Calculated properties

Task: estimate the PBEsol ΔSCF on r2SCAN+rVV10 geometries result for a Si atom (bonded to 4 F, and to O of the surface) of intact adsorbed SiF4 on hydroxylated monoclinic HfO2(001), with 7.6 bridging OH per nm² (coverage 0.95 per nm²) (remark: its lab check passed, but had no case like this).
Answer: core-level Si 2p3/2 binding energy (from the vacuum level of the adsorbate-free surface, calibrated to one measured line) 108.42 eV

Q: What does HSE06 on r2SCAN geometries give for an O atom (bonded to 2 In and 1 Zn at 1.98 to 2.12 Å) in amorphous In-Zn mixed oxide with a molar In-to-Zn ratio of 2:1 (quenched structure 8, no defects) (remark: such values missed their lab check; a learned potential made the glass)?
A: The quadrupole coupling C_Q of ¹⁷O is 4.72 MHz.

Task: estimate the r2SCAN molecular dynamics result for one impact of a neutral 25 eV Xe atom on hydrogen-terminated silicon (100) in the 2×1 reconstruction (one H at each end of every dimer) (straight down the normal, aimed 1.92 Å off the Si atom sitting 1.2 Å below the top and 0.14 Å off the Si atom sitting 2.5 Å below the top, slab at 0 K) (remark: one trajectory, not a mean).
Answer: kinetic energy of the atoms that stay (at the run's end, after 574 fs) 2.98 eV, gain in potential energy (at the run's end, after 574 fs) 14.32 eV and energy carried off by the damping that stands for the surrounding solid (at the run's end, after 574 fs) 7.61 eV

Task: estimate the r²SCAN result for the silicon-fluorine pair (Si$_\text{Ge}$–F$_\text{O}$) in rutile germanium(IV) oxide (charge +1, C2v symmetry, atom: the defect's F, with 2 Ge, 1 Si and 1 O as neighbours).
Answer: on-site force constant (stiffest axis, with all other atoms held) 11.7 eV/Å², on-site force constant (middle axis, with all other atoms held) 8.74 eV/Å² and on-site force constant (softest axis, with all other atoms held) 5.52 eV/Å²

Q: What does GGA-PBEsol give for the band of the wag of NH2 bonded to Hf and Si (mixed with the twist of NH2 bonded to Hf and Si; the highest in wavenumber of 3 such; one mode per cell) at the reacting site after the step N-H* + HfCl4 → N-HfCl3* + HCl on β-Si3N4(0001) with 6.0 NH2 and 6.0 NH per nm² (1.5 nm² cell) (remark: not checked against measurements; the product may have lower forms)?
A: The infrared intensity (per cell, field normal to the surface) is 50 km/mol.

Task: estimate the B3LYP-D4/C-PCM result for HF$_2$⁻-induced splitting of SiH$_2$(GeH$_3$)-GeH$_3$ (SiGe model cluster) at its Si–Ge bond under aqueous conditions (1 further explicit water, etchant at 1 mol/L, associative path) (remark: this method missed its lab check; a lower path may exist; with so few waters the barrier may be far off; ωB97M-V's barriers for Ge and SiGe are far above those from measured etch rates).
Answer: Gibbs energy rise at 25 °C (between the two points that set ωB97M-V's barrier) 108.2 kJ/mol

Q: What does HSE06 on r2SCAN geometries give for an O atom (bonded to 4 In at 2.10 to 2.31 Å) in amorphous In-Ga mixed oxide with a molar In-to-Ga ratio of 2:1 (quenched structure 5, no defects) (remark: such values missed their lab check; a learned potential made the glass; the sign means little, as η is near 1)?
A: The quadrupole coupling C_Q of ¹⁷O is 2.39 MHz.

Task: estimate the PBEsol on HSE06 geometries result for the silicon-lithium pair (Si$_\text{Ga}$–Li$_\text{Ga}$) in GaN (gallium mononitride) (charge +1, spin 1, about C1 symmetry, nucleus: Ga with 4 N at 1.92 to 1.95 Å, 1.95 Å from the atom with the most spin) (remark: the isotropic part lacks core polarization).
Answer: isotropic ⁶⁹Ga hyperfine coupling a -36.3 MHz and axial ⁶⁹Ga hyperfine coupling b (A∥ = a + 2b) 1.10 MHz

Task: estimate the HSE06 on r2SCAN geometries result for a Zn atom (bonded to 4 O; 3.80 Å from the defect) at an O vacancy holding two H (charge +2; as one H on metal and a hydroxyl; the missing O was bonded to 1 In, 1 Ga and 1 Zn; nearest metals Zn at 1.9 Å, Ga at 1.9 Å, In at 2.3 Å, Ga at 3.3 Å and In at 3.7 Å) in a-InGaZnO (In:Ga:Zn = 3:2:1) (remark: such values missed their lab check; a learned potential made the glass).
Answer: quadrupole coupling C_Q of ⁶⁷Zn -19.2 MHz

Q: What does HSE06-D3(BJ)//r2SCAN+rVV10 give for the reaction Hf* + F* + C2H6(g) → Hf(C2H5)* + HF(g) at a top Hf atom (originally bonded to 6 F; already out on the surface, 6.3 Å from its lattice site) on HfO$_2$($\bar{1}$11) (monoclinic, fluorinated surface, 18.3 F/nm²) (rebuilt surface, 1.31 nm² simulation cell) (remark: not checked against measurements; the surface has many rebuilt forms, and lower ones may exist; the surface is metastable, as it has a lower form)?
A: The reaction energy of the ligand's uptake is 2.25 eV.

Q: What does harmonic transition-state theory on r2SCAN+rVV10//rev-vdW-DF2 give for CH$_3$OH* → CH$_3$O* + H* on EtCp-precovered Rh(111) (1.9 EtCp/nm²) (lateral cell area: 1.57 nm²) (remark: the same calculation in rev-vdW-DF2 missed its lab check on clean surfaces' barriers; the slab's lower magnetic state isn't used)?
A: The log10 of the forward rate constant in s⁻¹ (200 °C) is 6.1, the log10 of the forward rate constant in s⁻¹ (300 °C) is 7.1, the log10 of the forward rate constant in s⁻¹ (400 °C) is 7.8 and the log10 of the backward rate constant in s⁻¹ (300 °C, per site at unit coverages) is 5.5.

Task: estimate the HSE06 result for an O vacancy with added Cl near the interface of SiO2 on Si0.75Ge0.25(001) strained to Si (0.3 Å into the Si0.75Ge0.25 from interface 1) (remark: one site in one model; this method missed its lab check).
Answer: transition level above valence band of Si0.75Ge0.25 (+1/-1) 0.86 eV

Q: What does harmonic transition-state theory on RPBE//rev-vdW-DF2 give for CH$_3$OH* → CH$_2$OH* + H* on EtCp-precovered Mo(110) (2.3 EtCp/nm²) (lateral cell area: 1.75 nm²)?
A: The log10 of the backward rate constant in s⁻¹ (300 °C, per site at unit coverages) is 5.7.

Q: What does one-shot HSE06 on r2SCAN+rVV10 orbitals and geometries give for a (110) slab in vacuum with 10 cation layers cleaved from bulk rock-salt AlN (space group Fm-3m) (2×2 slab model with a 46 Å² cross section, 5 H$_2$O added to each of its two faces) (remark: the same calculation in r2SCAN+rVV10 missed its lab check)?
A: The surface energy (mean of both faces, relative to the crystal and free H2O at 0 K) is -2.41 J/m2 and the energy change from the bare film (per H2O taken up, negative if favorable) is -3.405 eV.

Task: estimate the r²SCAN result for the recoil ejection of O from the surface of surface obtained by adding 2.2 O atoms per nm² to bare Al(110) (O knocked outward at 0° to the surface normal, no atom higher, 3 O-Al bonds to the substrate, 0.90 nm² supercell at 0 K).
Answer: mean length of its O-Al bonds to the surface (before the kick) 1.84 Å, Bader charge of the kicked O (before the kick) -1.77 e and mean Bader charge of the Al bonded to it (before the kick) 0.84 e

Q: What does r2SCAN molecular dynamics give for one impact of a neutral 25 eV Ar atom on O/W(110) with 14.2 O per nm² added to the bare surface (perpendicular incidence, target point 0.1 Å from the highest W, line 1.59 Å from O lying 1.2 Å above the top and 1.61 Å from O lying 1.2 Å above the top, substrate at 0 K) (remark: not checked against measurements; one trajectory, not a mean)?
A: The kinetic energy of the reflected Ar is 8.38 eV, the share of its energy that the reflected Ar keeps is 33.5 %, the exit angle of the reflected Ar (from the normal) is 10 degrees and the scattering angle of the reflected Ar (from its incident direction) is 170 degrees.

Q: What does r²SCAN give for an O atom (bonded to 1 Ga and 3 Zn; 2.89 Å from the defect) at interstitial H (charge -1; as H on metal; nearest metals Zn at 1.6 Å, Zn at 1.7 Å, Zn at 2.5 Å, Zn at 3.0 Å and Ga at 3.0 Å) in amorphous Ga-Zn mixed oxide with a molar Ga-to-Zn ratio of 1:5 (remark: not checked against measurements; a learned potential made the glass; usually not the lowest form at this charge; includes a lasting rearrangement of the glass; without the cell's charged background, about 0.2 eV higher per unit of positive charge; with the core hole its sign may differ)?
A: The initial-state O 1s binding-energy shift (relative to its element's mean in the defect-free film) is -0.01 eV and the initial-state O 1s binding-energy shift (relative to the same atom without the defect) is -0.13 eV.

Task: estimate the RPBE ΔSCF on r2SCAN+rVV10 geometries result for an O atom (bonded to H and C, and to Cu of the surface; donating an H bond to O) of intact adsorbed hexafluoroacetylacetone (enol) on clean (100) surface of copper (adsorbed at an areal density of 0.99/nm²) (remark: not checked against measurements).
Answer: core-level O 1s binding-energy shift (relative to O bonded to H and C in gaseous Hhfac, after adding the adsorbate-free surface's work function) -3.40 eV

Task: estimate the transition-state theory on RPBE with r2SCAN+rVV10's prefactor result for an isolated Zn adatom at the B-type step (triangular microfacet) on Au(111) (remark: the same calculation in r2SCAN+rVV10 missed its lab check on barriers; the prefactor is assumed, and may be tenfold off).
Answer: rate per path of descending the step by exchange (25 °C) 1e+10 s⁻¹ and rate per path of descending the step by exchange (100 °C) 3e+10 s⁻¹

Q: What does LAK ΔSCF on r2SCAN geometries give for an O atom (bonded to 2 Hf at 2.08 to 2.10 Å and 2 Mo at 2.15 to 2.23 Å; 2.9 Å from the defect's centre; 1.8 Å into the monoclinic HfO2(010) from the electrode's outer plane) at N on O's site (1.4 Å outside the electrode's outer plane) in a stack of Mo(110)-electrode/monoclinic HfO$_2$(010)/Mo(110)-electrode structure (remark: atoms' shifts narrowly missed their lab check; one small model of the interface; the oxide's binding energies are probably too high)?
A: The core-level O 1s binding energy (from the Fermi level, calibrated to one measured line) is 530.71 eV.

Task: estimate the r²SCAN result for an O vacancy with added NH near the interface of amorphous HfO2 on amorphous InGa3Zn2O8 (0.7 Å into the amorphous InGa3Zn2O8 from interface 1) (remark: one site in one model; the glass itself may hold the carrier; the passivant doesn't stay bonded at the defect; the defect moves or rebonds away from this site; includes a wider rearrangement of the stack; the same calculation in HSE06 missed its lab check).
Answer: transition level above valence band of amorphous InGa3Zn2O8 (+6/+5) 1.20 eV

Q: What does r2SCAN+rVV10 give for MoCl5 adsorbed on a free monolayer of h-BN (coverage 0.74 per nm², intact) (remark: not checked against measurements)?
A: The adsorption energy (negative if bound) is -0.50 eV.

Q: What does rev-vdW-DF2 give for the reaction CH3OH* → CH2OH* + H* on Ru(10-15) precovered with 1.8 acac per nm² (1.69 nm² cell, acac: acetylacetonate) (remark: this method missed its lab check on clean surfaces' barriers)?
A: The activation barrier from the adsorbed reactant is 0.85 eV and the reverse activation barrier from the separately adsorbed products is 0.99 eV.

Task: estimate the one-shot HSE06 on r2SCAN+rVV10 orbitals and geometries result for a free-standing ($\bar{1}$11) slab of monoclinic (P21/c) HfO$_2$ with 6 cation layers (bare 2×1 supercell of 87 Å² with 2 Y substituting for Hf and 1 O vacancy, dopants in cation layer 2 from the surface) (remark: not checked against measurements; includes a move of the O vacancy to the surface; the k-mesh can miss a band edge).
Answer: ionisation energy (face near the dopants) 7.26 eV, ionisation energy (far face) 7.60 eV, electron affinity (face near the dopants) 1.82 eV, electron affinity (far face) 2.16 eV and computed band gap (counting any surface states) 5.44 eV